{"compound": "Ga₄In₂SeTe₅", "space_group": "Cm, no. 8", "system": "2D sheet, number of layers: 2", "method": "r2SCAN+D3(BJ)", "remark": "doubtful", "electron affinity χ [eV]": 3.56}
{"compound": "BaSn₂Te₃(110)", "space_group": "Pmc2₁, no. 26", "system": "t_film = 8.2 Å", "method": "r²SCAN", "calculated electronic band gap [eV]": 1.27}
{"compound": "L12 Co₃V", "system": "substitutional Pd on the Co site, 1 out of 24", "method": "GGA-PBEsol", "DOS within ~0.4 eV of EF [states/eV per atom]": 0.994}
{"compound": "Br₄Cl₂LuY", "space_group": "C2, no. 5", "method": "LAK", "remark": "doubtful: it includes the strain energy of another functional's geometry", "formation energy [eV atom⁻¹]": -2.40}